Computed values

compound; system; method; remark; result; experiment
La(111) on LaInO₃(100); -; r²SCAN+rVV10; the interface didn't stay intact; equilibrium interfacial distance d_0 -0.49 Å; -
hexagonal C(0001)/rhombohedral Y₆WO₁₂(101̄1) interface; -; r²SCAN+rVV10; -; "smallest cross-interface atomic separation 2.99 Å; interface dipole barrier -0.48 eV"; -
rhombohedral BaTiO₃(112̄0)/rhombohedral Bi₂Te₃(0001) interface; -; r²SCAN+rVV10; -; "W_sep 0.33 J/m^2; smallest cross-interface atomic separation 3.20 Å; interface dipole barrier -0.10 eV"; -
a-Si₀.₈In₀.₂O₁.₁₆N₀.₅/4H-SiC; -; r²SCAN with hybrid band edges; a learned potential made the glass; valence band offset (barrier for holes from 4H-SiC into Si₀.₈In₀.₂O₁.₁₆N₀.₅) 1.432 eV; -
Cu_i at the SiO₂/4H-SiC(0001) interface; impurity sheet density 1.74×10¹⁴ cm⁻²; r2SCAN; "an idealized interface; this method failed its lab check"; segregation energy from bulk 4H-SiC -3.21 eV; -
Si₁₋ₓSnₓ (x = 0.125)/Si₁₋ₓGeₓ (x = 0.90625) heterojunction on a (001) Si₀.₀₉₃₇₅Ge₀.₉₀₆₂₅ substrate; -; HSE06+SOC; -; "ΔE_c (Si₀.₀₉₃₇₅Ge₀.₉₀₆₂₅ relative to Si₀.₈₇₅Sn₀.₁₂₅) 0.476 eV; ΔE_v (Si₀.₈₇₅Sn₀.₁₂₅ relative to Si₀.₀₉₃₇₅Ge₀.₉₀₆₂₅) -0.350 eV; calculated band gap of Si₀.₈₇₅Sn₀.₁₂₅ 0.685 eV; calculated band gap of Si₀.₀₉₃₇₅Ge₀.₉₀₆₂₅ 0.811 eV"; -
amorphous Lu0.7Hf0.3O1.2N0.3 on GaN; -; r²SCAN with hybrid band edges; a learned potential made the glass; valence band offset (barrier for holes from GaN into Lu₀.₇Hf₀.₃O₁.₂N₀.₃) -0.144 eV; -
hexagonal AlN(112̄0)/cubic Pd(111) interface; -; r²SCAN+rVV10; this method missed its lab check; "out-of-plane static dielectric constant of the film material (bulk value) 7.74; optical dielectric constant of the film's bulk crystal along the film normal 4.19"; -
a-Y₀.₇Al₀.₃O₁.₅/GaN; -; dielectric-dependent PBE0; a learned potential made the glass; calculated insulator bandgap E_g 5.878 eV; -
Pb(111) on Al2O3(100) (β-gallia structure); -; r²SCAN+rVV10; this method failed a lab check: a work of adhesion's change between two substrates; "W_sep 0.37 J/m^2; interfacial work of adhesion (bounded above by 2γ of the metal) 0.37 J/m^2; equilibrium wetting angle θ_eq 101 °"; Pb on Al2O3 (α): work of adhesion = 0.19 J/m² ((0001) face, liquid metal, in Ar + H2, sessile drop contact angle)
amorphous CaMgO2 on GaN; -; r²SCAN with hybrid band edges; a learned potential made the glass; valence band offset (barrier for holes from GaN into CaMgO₂) 1.536 eV; -
a-Pr₀.₇Ga₀.₃O₁.₅/GaN; -; r²SCAN with hybrid band edges; "a learned potential made the glass; this method failed a lab check: barrier for electrons; 4f levels left out"; conduction band offset (Pr₀.₇Ga₀.₃O₁.₅ minus GaN) 1.37 eV; -
hexagonal Nb₄AlC₃(0001)/tetragonal CuGaTe₂(103) interface; -; r²SCAN+rVV10; -; "smallest cross-interface atomic separation 2.65 Å; interface dipole barrier -0.10 eV"; -
Cmc21 SrBi2Ta2O9(100) on I-4 ZnGa2Se4(100); -; r²SCAN+rVV10 with HSE06 band edges; -; "ΔE_v (SrBi₂Ta₂O₉ relative to ZnGa₂Se₄) -2.37 eV; ΔE_c (SrBi₂Ta₂O₉ relative to ZnGa₂Se₄) -1.06 eV"; -
orthorhombic V₂B₃(111)/orthorhombic Ca₂Ge(001) interface; -; r²SCAN+rVV10; -; "smallest cross-interface atomic separation 2.21 Å; interface dipole barrier 2.00 eV"; -
orthorhombic TiSi(110)/hexagonal MoSe₂(0001) interface; -; r²SCAN+rVV10; this method failed a lab check: work of separation; W_sep 0.64 J/m^2; -
cubic CdSe(110)/cubic AlSb(110) heterojunction; -; r²SCAN+rVV10 with dielectric-dependent hybrid r²SCAN band edges; -; ΔE_v (CdSe relative to AlSb) -1.31 eV; -
Ru(0001) on ZrO2(110) (polar orthorhombic hafnia structure); -; r²SCAN+rVV10 with HSE06 band edges; -; Schottky barrier height for electrons 2.30 eV; -
cubic CsH(100)/cubic InSb(110) interface; -; r²SCAN+rVV10; -; "W_sep 0.49 J/m^2; smallest cross-interface atomic separation 1.79 Å; interface dipole barrier -2.03 eV"; -
a-Al₀.₈Sc₀.₂O₁.₅/GaAs; -; dielectric-dependent PBE0; "a learned potential made the glass; this method failed its lab check"; calculated insulator bandgap E_g 6.982 eV; -
monolayer PtSe2 on IrO2(110); -; r²SCAN+rVV10; -; "unrelaxed work of separation W_sep 1.078 J/m^2; monolayer–substrate separation 1.611 Å; work function Φ of the contact 6.049 eV; vacuum level change (sheet-covered minus bare surface) -1.187 eV"; -
Cl as an interstitial at the interface of In0.5Al0.5P on In0.5Ga0.5P(001); 1.55×10¹⁴ per cm²; r2SCAN; -; "energy change on moving from the main interface site to an interstitial site in the interior of In₀.₅Ga₀.₅P 0.16 eV; ΔE (main interface site → interfacial interstitial site) 0.00 eV; energy change on moving from the main interface site to an interstitial site in the interior of In₀.₅Al₀.₅P 0.05 eV"; -
TiS/Si(111) stack; -; r²SCAN with HSE06 band edges; this method failed its lab check; "Schottky barrier height for electrons 0.17 eV; Schottky barrier height for holes 0.94 eV"; -
Ca(111) on graphite-type C(0001); -; r²SCAN+rVV10; -; equilibrium interfacial distance d_0 2.36 Å; -
TaB/β-Ga₂O₃(001) stack; -; r2SCAN; -; γ_int 2.21 J/m^2; -
hexagonal Zr₅Si₃(101̄0)/cubic BN(110) interface; -; r²SCAN+rVV10; -; "smallest cross-interface atomic separation 2.14 Å; interface dipole barrier -1.04 eV"; -
hexagonal C(0001)/monoclinic ZrSe₃(001) interface; -; r²SCAN+rVV10; -; "smallest cross-interface atomic separation 3.59 Å; interface dipole barrier -0.56 eV"; -
cubic Pt(100)/tetragonal BaWO₄(001) interface; -; r²SCAN+rVV10; this method failed a lab check: work of separation; W_sep 0.83 J/m^2; -
hexagonal GaN(0001)A/GaSe(0001) (P6̄m2) heterojunction; -; r²SCAN+rVV10 with HSE06 band edges; -; "ΔE_v (GaN relative to GaSe) -2.27 eV; ΔE_c (GaN relative to GaSe) -0.85 eV"; -
a-SiO₂/largely crystalline HfO₂ stack with a dipole layer of 50% Ge/50% La oxide; -; r²SCAN with HSE06's opening; a learned potential made the glass; calculated slab bandgap 4.886 eV; -
Fd-3m ScNi2(100) on I4/mmm Ca4P2O(001); -; r²SCAN+rVV10; -; "smallest cross-interface atomic separation 2.18 Å; interface dipole barrier 1.32 eV"; -
AuSb₂/6H-SiC(0001) stack; -; r²SCAN with HSE06 band edges; this method failed its lab check; "Schottky barrier height for electrons 1.01 eV; Schottky barrier height for holes 1.90 eV"; -